First-principles data

According to GGA-PBEsol, Pt<sub>2</sub>Ta [#227] (with the lattice vectors of TaCo<sub>2</sub>) has an electronic density of states near the Fermi level (within about 0.2 eV) of 0.643 states/eV per atom, a Hill shear modulus of 353.8 GPa, a VRH-averaged elastic modulus E of 941.1 GPa, an elastic modulus C<sub>11</sub> of 1258 GPa, an elastic modulus C<sub>12</sub> of 755.2 GPa and an elastic modulus C<sub>44</sub> of 444.9 GPa.
According to PBEsol+DMFT, FeLu<sub>3</sub>O<sub>6</sub> [#36] has a highest long-lived on-site d-electron moment in the paramagnetic (PM) phase of 4.638 μ_B and a maximum short-time (τ = 0) d-shell moment of 4.673 μ_B.
At the PBEsol+DMFT level, HfNiO<sub>6</sub>Sr<sub>2</sub> [#123] (ordered, space group P4/mmm, 33% unlike pairs) shows a highest long-lived on-site d-electron moment in the paramagnetic (PM) phase of 0.158 μ_B, a maximum short-time (τ = 0) d-shell moment of 1.228 μ_B and an effective mass enhancement of 1.165.
According to DFT-LDA, Hg<sub>5</sub>MgSeTe<sub>5</sub> [#156] (uniaxial strain ε = -2.25% along [1-100]) has a total energy per atom referenced to zero strain of 1.938 meV per atom and an axial stress under uniaxial loading (tensile positive) of -0.856 GPa.